Calculated properties

[DFT-LDA] FeBr2, nanosheet, +1% in-plane biaxial strain: density of states within about 0.2 eV of the Fermi level = 0.919 states/eV per atom, spin polarisation near the Fermi level = -100 %, largest spin moment on one atom = 3.485 μB, energy relative to the unstrained cell = 1.430 meV/atom, mean in-plane stress, positive in tension = 0.566 N/m
[rev-vdW-DF2] ZrTiGe2 (R-3m), uniaxial ε_[0001] = +1.6%, ε⊥ = 0: density of states within about 0.2 eV of the Fermi level = 0.287 states/eV per atom, energy relative to the unstrained cell = 1.995 meV/atom, uniaxial stress, positive in tension = 1.950 GPa
[r²SCAN+rVV10] La2AsN2 (I4/mmm), at 2 GPa (remark: doubtful): density of states within about 0.2 eV of the Fermi level = 0.828 states/eV per atom
[GGA-PBE] Ni3Ag3Sn2 (P-4m2): density of states within about 0.2 eV of the Fermi level = 0.566 states/eV per atom
[PBEsol+SOC] TiTa (Cmmm): density of states within about 0.2 eV of the Fermi level = 1.771 states/eV per atom, mean Fermi velocity = 3.349 10⁵ m/s
[RPBE] FeRuP (Amm2), on the lattice of FeCoP: density of states within about 0.2 eV of the Fermi level = 0.756 states/eV per atom, spin polarisation near the Fermi level = 31.12 %, largest spin moment on one atom = 1.843 μB
[DFT-LDA] VTiSi2 (Pmmm): density of states within about 0.2 eV of the Fermi level = 0.682 states/eV per atom, mean Fermi velocity = 3.888 10⁵ m/s
[r2SCAN meta-GGA] Zr5C2N3 (C2/m): density of states within about 0.2 eV of the Fermi level = 0.237 states/eV per atom
[GGA-PBEsol] Hf2VWMn4 (R-3m): density of states within about 0.2 eV of the Fermi level = 0.616 states/eV per atom, spin polarisation near the Fermi level = -19.86 %, largest spin moment on one atom = 0.188 μB
[DFT-LDA] ZrTi2VSi4 (Pmm2), fixed TaTi2VSi4 cell (remark: doubtful: the k-mesh, or the interpolation on it, may be too coarse): density of states within about 0.2 eV of the Fermi level = 0.618 states/eV per atom
[rev-vdW-DF2] Li2AgAl (F-43m), fixed Li2AgSn cell: density of states within about 0.2 eV of the Fermi level = 0.364 states/eV per atom, mean Fermi velocity = 9.263 10⁵ m/s
[AM05] RuNbN2 (P4/mmm), at 9 GPa: density of states within about 0.2 eV of the Fermi level = 0.531 states/eV per atom, mean Fermi velocity = 4.071 10⁵ m/s